Computed values

Compound & Symmetry & System & Method & Remark & Formation enthalpy [eV] \\
\hline
GeSi4 & I41/a & neutral Si vacancy, 40-atom cell, Si-rich & r2SCAN+SOC & - & 3.90 \\
SnLa$_4$Sb$_2$ & I$\bar{4}$2d, no. 122 & neutral antisite Sn on the Sb sublattice, 28-atom cell, from the pure elements & optB88-vdW & doubtful: it includes the strain energy of another functional's geometry & 0.90 \\